- interstitial F in amorphous Ga2O3, at a site where it rests at charge -1 as a fluoride ion, with F bonded to Ga at 1.96 Å, Ga at 2.24 Å, Fermi level at the conduction band minimum, against ½F2: r²SCAN (remark: a learned potential made the glass; not checked against measurements; one site in one model) ΔE_f (charge -1) -4.10 eV
- COH adsorbate on the Hf/N-terminated HfN(100) facet: RPBE//rev-vdW-DF2 (remark: the same calculation in rev-vdW-DF2 missed its lab check; the program warned about an electronic state) formation energy E_f with respect to gaseous CH4, H2O and H2 3.38 eV
- amorphous indium gallium oxide (1:2 In:Ga) with one O replaced by F, O site with d(O–Ga) = 1.83 Å and d(O–In) = 2.06, 2.15 Å in the defect-free cell, ε_F at CBM, μ = ½E(F2) and ½E(O2): HSE (remark: a learned potential made the glass; not checked against measurements; one site in one model) ΔE_f (charge +1) -0.13 eV, ΔE_f (charge -1) -0.08 eV
- hydrogen interstitial close to the amorphous HfO2/amorphous InGaZn4O7 interface, within amorphous InGaZn4O7, 1.6 Å off interface 2, attached to 1 O in charge state q = +1, to 1 Hf and 2 Zn in charge state q = -1, electron chemical potential at the VBM of a-InGaZn4O7, H2 molecules as reference: HISS (remark: one site in one model; not checked against measurements) ΔE_f, charge state +1 -3.86 eV
- atomic Co adsorbed on Co/Si-terminated CoSi(100) precovered with 6.8 SiCl per nm², supercell area of 1.17 nm²: r2SCAN+rVV10//rev-vdW-DF2 (remark: the same calculation in rev-vdW-DF2 missed its lab check on clean surfaces; the layer has a lower arrangement that the search missed; the slab's lower magnetic state isn't used) ΔE_f (reference: Co(s)) -0.32 eV
- an O vacancy near the interface of SiO2 on the polar faces of 4H-SiC, 4.0 Å into the amorphous SiO2 from interface 1, the Si face, (0001), of 4H-SiC against SiO2, at a site bonded to 2 Si, Fermi level at the VBM of 4H-SiC, against O2 molecules: HSE (remark: one site in one model; a nearby site is lower; a lower state of another sort isn't counted; not checked against measurements) ΔE_f, charge state +2 6.29 eV
- one added water molecule (whole or as two hydroxyls) in amorphous Ga-Zn oxide (Ga:Zn = 1:2), at a site beside a void where it rests at charge 0 as two hydroxyls, with O bonded to Ga at 1.90 Å, Zn at 2.02 Å, Zn at 2.43 Å, and O bonded to Zn at 1.96 Å, Zn at 1.97 Å, Fermi level at the conduction band minimum, against water vapour: HISS (remark: a learned potential made the glass; not checked against measurements, and a related check on crystals missed; without dispersion; one site in one model) ΔE_f (charge 0) -0.73 eV
- CF3 adsorbed on Rh(111) precovered with 4.0 N per nm², 1.01 nm² cell: rev-vdW-DF2 (remark: this method missed its lab check on clean surfaces) formation energy E_f with respect to gaseous HF, CH4 and H2 2.21 eV, shift in adsorption energy vs. the clean surface (positive if weaker) 0.11 eV
- amorphous indium gallium oxide (1:1 In:Ga) with one O replaced by N, O site with d(O–Ga) = 1.83 Å and d(O–In) = 2.09, 2.10 Å in the defect-free cell, ε_F at CBM, μ = ½E(N2) and ½E(O2): HSE06 (relaxed in HSE06) (remark: a learned potential made the glass; not checked against measurements, and a related check on crystals missed; one site in one model) ΔE_f (charge 0) 4.64 eV, ΔE_f (charge -1) 4.20 eV
- N on O's site in amorphous In-Ga-Zn oxide (In:Ga:Zn = 2:1:3), at an O site originally bonded to Ga at 1.89 Å, In at 2.09 Å, In at 2.19 Å, Fermi level at the conduction band minimum, against ½N2 and ½O2: HSE (remark: a learned potential made the glass; not checked against measurements, and a related check on crystals missed; one site in one model; may include the glass's own relaxation) ΔE_f (charge +1) 4.77 eV, ΔE_f (charge -1) 4.16 eV
- surface-bound MoI on (10-11)-oriented hexagonal MoSi2 with silicon termination: optB88-vdW//rev-vdW-DF2 (remark: the same calculation in rev-vdW-DF2 missed its lab check) formation energy (reference species: Mo(s), HI(g), H2(g)) -1.23 eV
- chain-C6 adsorbed on Ir(111), chain-C6: a chain of bare carbon atoms: r2SCAN+rVV10//rev-vdW-DF2 (remark: the same calculation in rev-vdW-DF2 missed its lab check) energy of formation from CH4(g) and H2(g) 11.19 eV
- one added water molecule (whole or as two hydroxyls) in amorphous In-Ga oxide (In:Ga = 1:5), at a site beside a void where it rests at charge 0 as two hydroxyls, with O bonded to Ga at 1.96 Å, Ga at 2.25 Å, In at 2.31 Å, and O bonded to Ga at 1.91 Å, Ga at 1.96 Å, Fermi level at the conduction band minimum, against water vapour: HISS (remark: a learned potential made the glass; not checked against measurements, and a related check on crystals missed; without dispersion; one site in one model) ΔE_f (charge 0) -0.37 eV
- V_O near the a-HfO2/a-InGa3Zn2O8 interface, with the Fermi level at the a-InGa3Zn2O8 VBM and O2 molecules as reference state, 6.3 Å into a-InGa3Zn2O8 from interface 1, bonds to 2 gallium and 1 indium: HSE (remark: one site in one model; not checked against measurements) ΔE_f, charge state +1 2.27 eV, ΔE_f, charge state 0 3.61 eV
- Ru(C2H5)(CO)2 on the (10-15) surface of ruthenium: r2SCAN+rVV10//rev-vdW-DF2 (remark: the same calculation in rev-vdW-DF2 missed its lab check) formation energy w.r.t. Ru(s) + CH4(g) + H2O(g) + H2(g) 2.64 eV
- AlH2 on the (110) surface of tungsten: r2SCAN+rVV10//rev-vdW-DF2 (remark: the same calculation in rev-vdW-DF2 missed its lab check; some starts fell apart, so it may be short-lived) formation energy referenced to solid aluminum and H2 gas -1.75 eV
- OH(ads) on NbSi2(10-12) with Si termination: r2SCAN+rVV10//rev-vdW-DF2 (remark: the same calculation in rev-vdW-DF2 missed its lab check) energy of formation from H2O(g) and H2(g) -1.38 eV
- molecule of O2 occupying an interstice in an amorphous oxide of In and Ga in the atomic ratio 2:1, at a void-edge site hosting molecular O2 (S = 1) at q = 0, neither O coordinated to a metal, E_F = E_C, O2 gas reference: HSE (remark: a learned potential made the glass; not checked against measurements, and a related check on crystals missed; without dispersion; one site in one model) ΔE_f (charge 0) 1.02 eV, ΔE_f (charge -1) 0.60 eV, ΔE_f (charge -2) 0.92 eV
- CH3CHC/θ-CuAl2(001) (Al-terminated): optB88-vdW//rev-vdW-DF2 (remark: the same calculation in rev-vdW-DF2 missed its lab check) energy of formation from CH4(g) and H2(g) 2.64 eV
- cyclo[CCCCHCHCH] on Si-terminated tetragonal WSi2(112): rev-vdW-DF2 (remark: this method missed its lab check) energy of formation from CH4(g) and H2(g) 6.69 eV
- Ti(N(CH3)2)Cl adsorbed on N/Ti-terminated TiN(100): r2SCAN+rVV10//rev-vdW-DF2 (remark: the same calculation in rev-vdW-DF2 missed its lab check) E_form (ref. Ti(s), CH4(g), NH3(g), HCl(g), H2(g)) -1.18 eV
- O_i in low-density a-InGaZnO4 (ρ = 5.53 g/cm³), peroxide-type site, coordination in charge state 0: O_a (Ga 1.87 Å, Zn 1.95 Å), O_b (Zn 1.96 Å, Zn 2.19 Å), Fermi level: CBM, reference: ½O2: r²SCAN (remark: a learned potential made the glass; not checked against measurements, and a related check on crystals missed; one site in one model) ΔE_f (charge -2) -0.86 eV
- MoO adsorbed on the Mo/N-terminated (001) surface of β-Mo2N: RPBE//rev-vdW-DF2 (remark: the same calculation in rev-vdW-DF2 missed its lab check) formation energy (reference species: Mo(s), H2O(g), H2(g)) 0.75 eV
- Br-precovered Mo(110) (6.2 Br per nm²) with adsorbed SiH, supercell area of 1.12 nm²: RPBE//rev-vdW-DF2 (remark: the same calculation in rev-vdW-DF2 missed its lab check on clean surfaces) energy of formation from SiH4(g) and H2(g) -0.58 eV, shift in adsorption energy vs. the clean surface (positive if weaker) 0.62 eV